Simulation summary

formula, symmetry, system, functional, result
trigonal barium silicide, -, "neutral Si self-interstitial (Si_{i}), 54-atom simulation cell", r2SCAN meta-GGA, DOS within ~0.4 eV of EF 0.321 states/eV per atom
orthorhombic MoTaWNb2, Amm2, -, revPBE, DOS within ~0.4 eV of EF 0.776 states/eV per atom
orthorhombic Al4TiPtCo2, Amm2, -, r2SCAN meta-GGA, DOS within ~0.4 eV of EF 0.611 states/eV per atom
cubic BiNb3, Pm-3n, -, LDA (VWN), DOS within ~0.4 eV of EF 0.716 states/eV per atom
Ru, Fm-3m, "neutral C interstitial, 27-atom cell", DFT-LDA, DOS within ~0.4 eV of EF 0.924 states/eV per atom
Zr3Ti4N7, C2/m, "neutral Ti vacancy (site 2 of 2), 42-atom cell", r2SCAN meta-GGA, DOS within ~0.4 eV of EF 0.354 states/eV per atom
tetragonal Ni2NH, P-4m2, "neutral N vacancy (V_{N}), 32-atom simulation cell", DFT (PBEsol), DOS within ~0.4 eV of EF 0.451 states/eV per atom
hcp zinc metal, P63/mmc, "substitutional Cd dopant (Cd_{Zn}), 6.25% Cd doping", DFT (PBE), DOS within ~0.4 eV of EF 0.235 states/eV per atom
Li2AuGe, F-43m, -, PBE+D3(BJ), DOS within ~0.4 eV of EF 0.244 states/eV per atom
cubic Zn3LiAg4, Im-3m, -, AM05, DOS within ~0.4 eV of EF 0.282 states/eV per atom
tetragonal Sn2Si5C, P-42m, -, DFT (PBEsol), DOS within ~0.4 eV of EF 0.334 states/eV per atom; ω_max(Γ) of the simulation cell 559.4 cm^-1
trigonal NiPd5, P-3m1, "Au replacing Pd (Au_{Pd}) (site 1 of 3), substitution level 1/20", DFT (PBE), DOS within ~0.4 eV of EF 1.442 states/eV per atom; DOS spin polarization near EF -37.42 %; max. atomic spin moment ms 0.964 μ_B
trigonal Mo3TiC2N2, P-3m1, "P replacing C (P_{C}), 25% P doping", DFT-LDA, DOS within ~0.4 eV of EF 0.374 states/eV per atom
Ta3Nb, Fm-3m, -, WC, DOS within ~0.4 eV of EF 1.344 states/eV per atom
monoclinic Hf2SSeTe2, Cm, "Br replacing S (Br_{S}) (site 2 of 2), substitution level 1/4", DFT-LDA, DOS within ~0.4 eV of EF 0.254 states/eV per atom
TiSSe, P3m1, "neutral Ti vacancy, 27-atom cell", DFT-LDA, DOS within ~0.4 eV of EF 0.348 states/eV per atom